Simulation summary

Fe₂CrBr₈ in Cm, monoclinic
functional: r2SCAN+U+rVV10
energy above hull: 100 meV/atom
density: 4.14 g/cm³

Sc₂ZnAl₃ in Pmm2, orthorhombic
functional: r2SCAN meta-GGA
plasma frequency: 4.32 eV
rms Fermi velocity: 5.62 ×10⁵ m/s
resistivity times mean free path: 15.6 ×10⁻¹⁶ Ω m²
lowest plasma frequency: 3.84 eV
highest plasma frequency: 5.03 eV
resistivity times mean free path along best axis: 11.5 ×10⁻¹⁶ Ω m²